Computed values

* antiperovskite Sr3SnO (Pm-3m): HSE06 with spin-orbit coupling E_inv (HSE06, negative for inverted bands) 0.02 eV, bandgap calculated using HSE06 with SOC 0.00 eV
* AgF (P63/mmc): HSE06 with spin-orbit coupling E_inv (HSE06, negative for inverted bands) 1.94 eV, bandgap calculated using HSE06 with SOC 1.44 eV, HSE06 topologically non-trivial gap 0.00 eV
* PdAg2O2 (#71): HSE06 with spin-orbit coupling E_inv (HSE06, negative for inverted bands) 3.13 eV, bandgap calculated using HSE06 with SOC 1.10 eV, HSE06 topologically non-trivial gap 0.00 eV
* Y2SiI2 (#166): HSE06 with spin-orbit coupling E_inv (HSE06, negative for inverted bands) 0.87 eV, bandgap calculated using HSE06 with SOC 0.34 eV, HSE06 topologically non-trivial gap 0.00 eV
* Sc2Na2Sb2O (#139): HSE06 with spin-orbit coupling E_inv (HSE06, negative for inverted bands) -0.14 eV, bandgap calculated using HSE06 with SOC 0.00 eV, HSE06 topologically non-trivial gap 0.00 eV
* tin(II) telluride (#62): HSE06 with spin-orbit coupling E_inv (HSE06, negative for inverted bands) 0.95 eV, bandgap calculated using HSE06 with SOC 0.18 eV, HSE06 topologically non-trivial gap 0.00 eV
* SnBi2Te4 (#166): HSE06 with spin-orbit coupling E_inv (HSE06, negative for inverted bands) -0.56 eV, HSE06 topologically non-trivial gap 0.00 eV
* tellurobismuthite (bismuth(III) telluride): HSE06 with spin-orbit coupling E_inv (HSE06, negative for inverted bands) -0.26 eV, bandgap calculated using HSE06 with SOC 0.08 eV, HSE06 topologically non-trivial gap 0.00 eV
* ThCuSbO (P4/nmm): HSE06 with spin-orbit coupling E_inv (HSE06, negative for inverted bands) -0.31 eV, HSE06 topologically non-trivial gap 0.00 eV
* HgNa2SiTe4 (#121): HSE06 with spin-orbit coupling E_inv (HSE06, negative for inverted bands) 0.85 eV, bandgap calculated using HSE06 with SOC 0.74 eV, HSE06 topologically non-trivial gap 0.00 eV